Computed values

compound & case & method & remark & ⁹⁹Tc principal hyperfine coupling constant of smallest magnitude [MHz] & intermediate-magnitude principal value of the ⁹⁹Tc hyperfine tensor [MHz] & ⁹⁹Tc principal hyperfine coupling constant of largest magnitude [MHz] & core-polarisation contribution to the ⁹⁹Tc Fermi contact term [MHz] \\
\hline
β-Ga2O3 & Tc on Ga's site, charge +2, spin 1, on the Ga site with 6 O at a mean 2.00 Å, about C1 symmetry, nucleus: Tc with 6 O at 1.84 to 2.05 Å, part of the defect and with the most spin & HSE06 & transition-metal guests' couplings missed their lab check; the orbital term is left out, and may be large & -198 & -391 & -398 & -82.6 \\